First-principles data

Crystal, Space group, Case, Method, Result
MgPb, Pmma, "(001) surface, 21.4 Å film", DFT-PBEsol, E_surf 0.5 J/m²
La2Si3N4O3, P-42_1m, "B_Si (next to 4 N), with 16.7% boron", DFT-PBEsol, a 7.662 Å; c-axis length 5.108 Å; average distance from the dopant site to its 4 nearest neighbors 1.591 Å; atomic volume change ΔΩ/Ω0 -2.562 %